Sn<sub>2</sub>ScY<sub>3</sub>C (Immm, No. 71) / r²SCAN / field gradient Vzz (C): 0.90 ×10²¹ V/m² / field gradient's asymmetry (C): 0.12
SrVO(PO4) (C2/c) / r2SCAN+U / field gradient Vzz (Sr): 9.39 ×10²¹ V/m² / field gradient's asymmetry (Sr): 0.73 / quadrupole coupling size (Sr): 69.3 MHz / highest NQR line (Sr): 11.0 MHz / field gradient Vzz (V): -13.1 ×10²¹ V/m² / field gradient's asymmetry (V): 0.74
Cr<sub>2</sub>PbRb<sub>2</sub>O<sub>8</sub> (R-3m, No. 166) / r²SCAN / field gradient Vzz (Cr): 0.72 ×10²¹ V/m² / field gradient's asymmetry (Cr): 0.00 / quadrupole coupling size (Cr): 2.61 MHz / highest NQR line (Cr): 1.30 MHz
AlGa<sub>3</sub>PtNi<sub>3</sub> (R3, No. 146) / r²SCAN / field gradient Vzz (Ni): -0.65 ×10²¹ V/m² / field gradient's asymmetry (Ni): 0.92 / quadrupole coupling size (Ni): 2.53 MHz / highest NQR line (Ni): 1.43 MHz / field gradient Vzz (Ga): -6.21 ×10²¹ V/m² / field gradient's asymmetry (Ga): 0.09